amorphous SiO₂ with 4.1 OH/nm², reaction [C2H3O2]* + HfCpCl3 → Cl* + [C2H3O2]Hf(C5H5)Cl2 (HfCpCl3 = trichloro(cyclopentadienyl)hafnium) at a full inhibitor layer of acetic acid (bound by AcOH + OH* → C2H3O2* + H2O; 3.4 per nm²), simulation cell cross-section 1.45 nm² | optB88-vdW//r2SCAN+rVV10 (remark: not checked against measurements; an unconfirmed saddle; one patch of a glass that a learned potential made; the slab has a lower form) | transition-state energy (relative to the separated reactants) -0.01 eV | activation barrier (from the adsorbed state) 1.04 eV